With r2SCAN ΔSCF on r2SCAN+rVV10 geometries, we obtain for an N atom (in C2H6NZr; bonded to 2 C and Zr) of the adsorbed product of the step O-H* + (O)2Zr(NMe2)2* → (O)3Zr(NMe2)* + HNMe2 (earlier: Zr(NMe2)4 binds at O-H and loses NMe2 as HNMe2, then the grafted group loses NMe2 as HNMe2 to another O-H) on amorphous SiO₂ surface with OH at an areal density of 4.1 nm⁻² (surface concentration Γ = 0.69 nm⁻²) (remark: not checked against measurements; one small patch, and a learned potential made the glass; the surface is metastable, as it has a lower form; the product may have lower forms) a change in N 1s binding energy from that of N bonded to 2 C and Zr in tetrakis(dimethylamino)zirconium vapour of 1.06 eV, a ΔE_initial(N 1s) relative to N bonded to 2 C and Zr in Zr(NMe₂)₄(g) of 1.55 eV and a ΔBE_FS(N 1s) vs. N bonded to 2 C and Zr in gas-phase Zr(N(CH3)2)4 of -0.49 eV.